DFT results

freestanding (001)-oriented nonpolar Pbcn HfO2 thin film with a thickness of 6 cation layers, hkl in the 4.9 × 5.7 × 5.2 Å cell setting, 2 H2O/28 Å² adsorbed on each face
functional: HSE06 on r2SCAN+rVV10 geometries
remark: this method missed its lab check; sensitive to the arrangement of H; the k-mesh can miss a band edge
ionization energy from the bulk VBM averaged over both surfaces: 7.89 eV